DFT results

Task: estimate the transition-state theory on r2SCAN+rVV10 result for the reaction [C6H17N2Si]* + HfCp2Cl2 → Cl* + [C6H17N2Si]Hf(C5H5)2Cl* (HfCp2Cl2 = dichlorobis(cyclopentadienyl)hafnium) at a full inhibitor layer of bis(dimethylamino)dimethylsilane (bound by SiMe2(NMe2)2 → SiC6H17N2* + ½ H2; 1.9 per nm²) on bare Ru(0001) (1.57 nm² cell, gas at 10 Pa) (remark: not checked against measurements; from a constrained structure, not a true saddle; the product can fall back, so it assumes a further step that takes 1 s; the true top may be higher; with estimated vibrations).
Answer: base-10 logarithm of the per-site net rate in s⁻¹ at 150 °C, assuming no competing reactions -18.7, base-10 logarithm of the per-site net rate in s⁻¹ at 250 °C, assuming no competing reactions -17.0 and base-10 logarithm of the per-site net rate in s⁻¹ at 350 °C, assuming no competing reactions -16.6

Task: estimate the transition-state theory on HSE06-D3(BJ)//r2SCAN+rVV10 result for the reaction NH2* + Hacac → acac* + NH3 (Hacac = acetylacetone (enol)) on amorphous Si3N4 film surface with NH2 and NH site densities of 4.3 and 4.3 nm⁻², respectively (supercell area 1.16 nm², p_gas = 10 Pa) (remark: r2SCAN+rVV10 missed its lab check on sticking probabilities; a higher saddle may lie on the way; an upper limit; its edge-sharing tetrahedra may be unusually reactive; one patch of a glass that a learned potential made; the slab has a lower form).
Answer: base-10 logarithm of the per-site net rate in s⁻¹ at 150 °C, assuming no competing reactions -4.3, base-10 logarithm of the per-site net rate in s⁻¹ at 250 °C, assuming no competing reactions -3.8, base-10 logarithm of the per-site net rate in s⁻¹ at 350 °C, assuming no competing reactions -3.4 and base-10 logarithm of the per-site net rate in s⁻¹ at 450 °C, assuming no competing reactions -3.2

Task: estimate the transition-state theory on ωB97M-V//r2SCAN+rVV10 result for the reaction C4H12NSi* + NH3 → C4H14N2Si + H* at a full inhibitor layer of bis(dimethylamino)dimethylsilane (bound by SiMe2(NMe2)2 + H* → SiC4H12N* + C2H7N; 2.1 per nm²) on amorphous SiO2 with 4.1 OH/nm² (supercell area 1.45 nm², p_gas = 10 Pa) (remark: r2SCAN+rVV10 missed its lab check on layers' densities and losses; one patch of a glass that a learned potential made; the loss may only thin the layer; the slab has a lower form).
Answer: base-10 logarithm of the per-site net rate in s⁻¹ at 150 °C, assuming no competing reactions -11.2, base-10 logarithm of the per-site net rate in s⁻¹ at 250 °C, assuming no competing reactions -9.0, base-10 logarithm of the per-site net rate in s⁻¹ at 350 °C, assuming no competing reactions -7.5 and base-10 logarithm of the per-site net rate in s⁻¹ at 450 °C, assuming no competing reactions -6.5

Q: What does transition-state theory on rev-vdW-DF2//r2SCAN+rVV10 give for the reaction iPrOH → C3H7O* + H* (by C-H scission; iPrOH = isopropanol) on clean W(110) surface (supercell area 1.13 nm², p_gas = 10 Pa) (remark: this method missed its lab check on sticking probabilities; a lower path may exist; assumes that the H is carried off; with estimated vibrations)?
A: The base-10 logarithm of the per-site net rate in s⁻¹ at 150 °C, assuming no competing reactions is 4.5, the base-10 logarithm of the per-site net rate in s⁻¹ at 250 °C, assuming no competing reactions is 4.2, the base-10 logarithm of the per-site net rate in s⁻¹ at 350 °C, assuming no competing reactions is 3.8 and the base-10 logarithm of the per-site net rate in s⁻¹ at 450 °C, assuming no competing reactions is 3.4.

Task: estimate the transition-state theory on optB88-vdW//r2SCAN+rVV10 result for the reaction [C8H20NSi]* + Hf(NMe2)4 → NMe2* + [C8H20NSi]Hf(NMe2)3* (Hf(NMe2)4 = tetrakis(dimethylamido)hafnium) at a full inhibitor layer of butyl(dimethylamino)dimethylsilane (bound by SiMe2(nBu)(NMe2) → SiC8H20N* + ½ H2; 1.3 per nm²) on clean Cu(111) surface (supercell area 1.48 nm², p_gas = 10 Pa) (remark: not checked against measurements; from a constrained structure, not a true saddle; the product can fall back, so it assumes a further step that takes 1 s; with estimated vibrations).
Answer: base-10 logarithm of the per-site net rate in s⁻¹ at 150 °C, assuming no competing reactions -20.2, base-10 logarithm of the per-site net rate in s⁻¹ at 250 °C, assuming no competing reactions -19.8 and base-10 logarithm of the per-site net rate in s⁻¹ at 350 °C, assuming no competing reactions -19.6

Q: What does transition-state theory on HSE06-D3(BJ)//r2SCAN+rVV10 give for the reaction O-[C3H9Si]* + Mo(MeCp)(CO)2(NO) → O-Mo(CO)2(NO)* + [C3H9Si]MeCp (Mo(MeCp)(CO)2(NO) = dicarbonyl(methylcyclopentadienyl)(nitrosyl)molybdenum) at a full inhibitor layer of (dimethylamino)trimethylsilane (bound by SiMe3(NMe2) + H* → SiC3H9* + C2H7N; 2.7 per nm²) on amorphous Al2O3 with 7.2 OH per nm² (1.11 nm² cell, gas at 10 Pa) (remark: not checked against measurements; one patch of a glass that a learned potential made; the slab has a lower form; with estimated vibrations)?
A: The base-10 logarithm of the per-site net rate in s⁻¹ at 150 °C, assuming no competing reactions is -33.8, the base-10 logarithm of the per-site net rate in s⁻¹ at 250 °C, assuming no competing reactions is -27.9 and the base-10 logarithm of the per-site net rate in s⁻¹ at 350 °C, assuming no competing reactions is -23.8.

Q: What does transition-state theory on ωB97M-V//r2SCAN+rVV10 give for the reaction Zr(NMe2)4 → Zr(NMe2)3* + NMe2* (with further changes of bonds; Zr(NMe2)4 = tetrakis(dimethylamido)zirconium) on hydroxylated (-111) surface of monoclinic ZrO2, with 4.5 bridging OH groups per nm² (supercell area 1.33 nm², p_gas = 10 Pa) (remark: r2SCAN+rVV10 missed its lab check on sticking probabilities; a lower path may exist; includes a rearrangement of the surface; other bonds change too; with estimated vibrations)?
A: The base-10 logarithm of the per-site net rate in s⁻¹ at 150 °C, assuming no competing reactions is -3.4, the base-10 logarithm of the per-site net rate in s⁻¹ at 250 °C, assuming no competing reactions is -0.2, the base-10 logarithm of the per-site net rate in s⁻¹ at 350 °C, assuming no competing reactions is 2.0 and the base-10 logarithm of the per-site net rate in s⁻¹ at 450 °C, assuming no competing reactions is 3.4.

Q: What does transition-state theory on r2SCAN+rVV10 give for the reaction Hf(NMe2)4 → HfC8H24N4(H)* (in which the surface's O-H bond parts, with what it took from the surface in brackets; Hf(NMe2)4 = tetrakis(dimethylamido)hafnium) at a full inhibitor layer of methanethiol (bound by MeSH + OH* → CH3S* + H2O; 3.3 per nm²) on amorphous HfO2 with 6.7 OH/nm² (supercell area 1.19 nm², p_gas = 10 Pa) (remark: not checked against measurements; from a constrained structure, not a true saddle; one patch of a glass that a learned potential made; the product can fall back, so it assumes a further step that takes 1 s; with estimated vibrations)?
A: The base-10 logarithm of the per-site net rate in s⁻¹ at 150 °C, assuming no competing reactions is -1.9, the base-10 logarithm of the per-site net rate in s⁻¹ at 250 °C, assuming no competing reactions is -5.5 and the base-10 logarithm of the per-site net rate in s⁻¹ at 350 °C, assuming no competing reactions is -8.0.